{"compound": "orthorhombic TiNb₃Ga₂", "space_group": "Cmmm", "method": "hybrid DFT (HSE06)", "average DOS within approximately ±0.2 eV of the Fermi level [states/eV per atom]": 0.574}
{"compound": "orthorhombic Co₃Si (100) surface", "space_group": "Pmmn", "system": "film thickness 4.0 Å", "method": "PBEsol+SOC", "average DOS within approximately ±0.2 eV of the Fermi level [states/eV per atom]": 1.286, "maximum atom-resolved spin moment [μB]": 1.540, "maximum absolute local orbital moment [μB]": 0.102}
{"compound": "hexagonal BaCa₃Pd (10-10) surface", "space_group": "P6₃/mmc", "system": "film thickness 14.1 Å", "method": "DFT-PBEsol", "average DOS within approximately ±0.2 eV of the Fermi level [states/eV per atom]": 0.975}
{"compound": "tetragonal CuInSn₂ (110) surface", "space_group": "P4/mmm", "system": "film thickness 6.8 Å", "method": "HSEsol", "average DOS within approximately ±0.2 eV of the Fermi level [states/eV per atom]": 0.273}